With HSE06 hybrid DFT, we obtain for Na2Ba3Pd4O8 (Pm) a calculated Eg^dir of 3.29 eV.

With r2SCAN+rVV10, we obtain for iridium(III) sulfide (R-3c) a calculated Eg^dir of 1.45 eV.

Calculations on PdNbO4 (Pnna) with r2SCAN meta-GGA yield a calculated Eg^dir of 0.10 eV.

With r2SCAN meta-GGA, we obtain for Al2O(P2O7) (Imm2) a calculated Eg^dir of 5.80 eV.

Calculations on Cs3ReF8 (I4/mmm) with HSE06 hybrid DFT yield a calculated Eg^dir of 5.24 eV.

Calculations on Ti2SiN4 (Imma) with r2SCAN meta-GGA yield a calculated Eg^dir of 0.23 eV.

Calculations on BaMn3Se4 (Cm) with r2SCAN meta-GGA yield a calculated Eg^dir of 1.73 eV.

With r2SCAN meta-GGA, we obtain for Ba3IrO5 (P4212) a calculated Eg^dir of 1.09 eV.